Calculated properties

Formula & Space group & System & Functional & Remark & Result \\
\hline
dissociative electron attachment to gas-phase RuO3F yielding RuO3⁻ + F & - & - & CCSD(T)//ωB97X-D3(BJ) & not checked against measurements; some of this molecule's thresholds have a large triples correction & E_th (thermochemical, 0 K) -0.03 eV \\
amorphous SiO2 with 4.1 OH per nm² & - & bis(ethylbenzene)molybdenum adsorbed on a full inhibitor layer of bis(dimethylamino)dimethylsilane (bound by SiMe2(NMe2)2 + H* → SiC4H12N* + C2H7N; 2.1 per nm²), less one molecule per cell,, 1.45 nm² cell & transition-state theory on rev-vdW-DF2//r2SCAN+rVV10 & not checked against measurements; one patch of a glass that a learned potential made; the reference layer relaxed to a lower form; the slab has a lower form; with estimated vibrations & Arrhenius desorption activation energy of the intact molecule at 250 °C 0.74 eV; 150 °C rate constant for desorption as the intact molecule, as log10(k/s⁻¹) 9.6; 250 °C rate constant for desorption as the intact molecule, as log10(k/s⁻¹) 11.3; 350 °C rate constant for desorption as the intact molecule, as log10(k/s⁻¹) 12.5 \\
one added water molecule (whole or as two hydroxyls) in amorphous In-Ga-Zn oxide (In:Ga:Zn = 2:1:2) & - & Fermi level at the conduction band minimum, against water vapour & HISS & a learned potential made the glass; not checked against measurements, and a related check on crystals missed; without dispersion & standard deviation over sites beside voids of the formation energy (charge 0, as two hydroxyls) 0.44 eV; standard deviation over sites beside voids of the formation energy (charge 0, as a whole molecule) 0.24 eV \\
diamond cubic Si & Fd-3m & Pt on Si's site, in its lowest form at each charge & HSE & - & principal value of the isotropic elastic dipole tensor, P, for q = +2 and E_F = E_VBM (positive = expansive) -0.5 eV \\
amorphous InGaZnO4 of low density (4.75 g/cm³) & - & Zn atom (bonded to 5 O at 1.95 to 2.35 Å), defect-free, quenched sample 6 & LAK on r2SCAN geometries & such values missed their lab check; a learned potential made the glass & ⁶⁷Zn NMR quadrupolar coupling parameter C_Q -21.8 MHz \\
hcp Ru & P63/mmc & C migration by the interstitial mechanism, path: the lowest for long-range travel along one line & r²SCAN & a rival form or path lies close; the same calculation in PBEsol missed its lab check & lowest principal value of the migration dipole tensor, P_saddle − ⟨P_ground⟩ with the ground state averaged over its orientations (positive when it dilates the lattice) -9.7 eV; middle eigenvalue of ΔP = P_saddle − ⟨P_ground state⟩, with ⟨ ⟩ the average over orientations (positive for lattice expansion) 10.5 eV; largest principal value of the saddle-point elastic dipole tensor relative to the orientationally averaged ground-state dipole tensor (positive for lattice expansion) 10.5 eV \\
one Pd atom on free-standing graphene with a trivacancy & - & where it lands & r2SCAN+rVV10 & this method missed its lab check & absolute out-of-plane displacement from the sheet mid-plane 0.01 Å \\
Cl/TiN(100) (single adatom, bare surface) & - & - & transition-state theory on RPBE with r2SCAN+rVV10's prefactor & the same calculation in r2SCAN+rVV10 missed its lab check on barriers; the program warned about an electronic state & jump rate per path along the easiest diffusion direction at 25 °C 1.3e+06 s⁻¹; jump rate per path along the easiest diffusion direction at 100 °C 2.3e+07 s⁻¹; jump rate per path along the easiest diffusion direction at 250 °C 6.1e+08 s⁻¹; jump rate per path along the easiest diffusion direction at 400 °C 3.7e+09 s⁻¹ \\